{"formula": "Ba₄SrGe₂N₆", "sg": "Cc, #9", "xc": "DFT (r2SCAN)", "formation enthalpy [eV/atom]": -0.7}
{"formula": "V₉CON₇", "sg": "P6̄m2, #187", "xc": "DFT (r2SCAN)", "formation enthalpy [eV/atom]": -1.3}
{"formula": "BeCo2O4", "sg": "Fd-3m", "xc": "r²SCAN+U+rVV10", "formation enthalpy [eV/atom]": -1.7}
{"formula": "BiInN₂", "sg": "Pnma, #62", "xc": "r²SCAN+rVV10", "formation enthalpy [eV/atom]": 0.2}
{"formula": "SnGe₃Se₄", "sg": "R3, #146", "xc": "B3LYP", "formation enthalpy [eV/atom]": -0.3}
{"formula": "Ba4O3", "sg": "R-3m", "xc": "rev-vdW-DF2", "formation enthalpy [eV/atom]": -2.3}
{"formula": "Si₁₆BC₁₄N", "sg": "Pmm2, #25", "xc": "DFT (r2SCAN)", "formation enthalpy [eV/atom]": -0.3}
{"formula": "Li₂CrO₃", "sg": "C2/m, #12", "xc": "r²SCAN+U", "formation enthalpy [eV/atom]": -2.2}